{"compound": "Nb4VSn2", "space_group": "R-3m", "system": "(10-11) surface, 8.0 Å film", "method": "HSE06", "density of states within about 0.2 eV of the Fermi level [states/eV per atom]": 0.402, "spin polarisation near the Fermi level [%]": -16.08, "largest spin moment on one atom [μB]": 2.370}
{"compound": "ordered AlTeCl0.5I0.5", "space_group": "Cm", "system": "Hg_Al defect (next to 1 Cl), 1/12 substitution", "method": "rVV10", "remark": "doubtful: this method may have relaxed the cell to another structure than the given one", "net spin moment of the cell [μB]": 0.124, "largest spin moment on one atom [μB]": 0.022}
{"compound": "Al4CuTi5", "space_group": "P4/mmm", "system": "(101) surface plane, t_film = 11.1 Å", "method": "PBEsol", "surface energy [J/m²]": 2.24}
{"compound": "NbTa11", "space_group": "Cmmm", "system": "(010) surface plane, t_film = 13.9 Å", "method": "optPBE-vdW", "work function [eV]": 4.88}
{"compound": "ZnTe (zinc telluride)", "system": "Re_Zn defect, 1/16 substitution", "method": "PBEsol", "net spin moment of the cell [μB]": 1, "largest spin moment on one atom [μB]": 0.468}
{"compound": "Zn5MgS3Te3", "space_group": "P3m1", "system": "neutral V_Zn defect (site 1 of 5), periodic cell with 36 atoms", "method": "PBEsol", "remark": "doubtful", "net spin moment of the cell [μB]": 0.251, "largest spin moment on one atom [μB]": 0.045}
{"compound": "In4AlAs3Sb2", "space_group": "R3m", "system": "(11-20) surface, 6.5 Å film", "method": "r2SCAN", "mean distance to the nearest neighbour [Å]": 2.629, "distance between the film's outermost nuclei [Å]": 5.234, "shortest distance between two atoms [Å]": 2.461}
{"compound": "antifluorite lithium oxide", "system": "Ru_Li defect, 1/32 substitution", "method": "PBEsol", "remark": "doubtful: two programs disagree under PBEsol", "largest spin moment on one atom [μB]": 1.608}
{"compound": "MoTiSeTe3", "space_group": "P3m1", "system": "neutral V_Se defect (site 1 of 2), periodic cell with 36 atoms", "method": "r²SCAN+rVV10", "mean outward shift of the defect site's first shell of neighbours [Å]": 0.382, "largest shift of a host atom [Å]": 1.570}
{"compound": "Zn8ScMg3", "space_group": "P3m1", "system": "neutral V_Zn defect (site 3 of 4), periodic cell with 36 atoms", "method": "PBEsol", "density of states within about 0.4 eV of the Fermi level [states/eV per atom]": 0.371}
{"compound": "Hf3ScN2", "space_group": "P-3m1", "system": "neutral N_i defect, periodic cell with 36 atoms", "method": "HSE06", "density of states within about 0.4 eV of the Fermi level [states/eV per atom]": 0.440}
{"compound": "RhScGe", "space_group": "Pnma", "method": "PBEsol+DMFT", "largest lasting moment of a d shell in the paramagnet [μB]": 0.043, "largest instantaneous moment of a d shell [μB]": 1.193}
{"compound": "GaHf6Sb2", "space_group": "P-62m", "method": "r2SCAN", "elastic constant C33 [GPa]": 168.8, "elastic constant C44 [GPa]": 76.17, "Poisson's ratio (Hill average)": 0.280, "longitudinal speed of sound in a polycrystal [km/s]": 4.226, "transverse speed of sound in a polycrystal [km/s]": 2.337, "elastic Debye temperature [K]": 280.6}
{"compound": "nevskite (bismuth monoselenide)", "space_group": "P-3m1", "system": "Si_Bi defect (site 2 of 3), with 5.56% silicon", "method": "r²SCANh", "calculated widest gap near the Fermi level [eV]": 0.274, "calculated gap between filled and empty levels [eV]": 0.000}
{"compound": "Sn4Mn4YLa2", "space_group": "Immm", "method": "PET-OMat-S (machine-learned potential)", "remark": "not the ground state", "shear modulus (Hill average) [GPa]": 31.45, "Young's modulus (Hill average) [GPa]": 79.64, "highest zone-centre vibration of the computed cell [cm⁻¹]": 198.3, "energy of mixing from La3Mn4Sn4 and Y3Mn4Sn4 in the Immm structure [meV/atom]": 1.533, "Poisson's ratio (Hill average)": 0.266, "longitudinal speed of sound in a polycrystal [km/s]": 3.803}
{"compound": "β-molybdenum digermanide", "experiment": "a = 3.313, c = 8.195 Å (β, X-ray diffraction)", "method": "r2SCAN", "lattice constant a [Å]": 3.319, "lattice constant c [Å]": 8.190}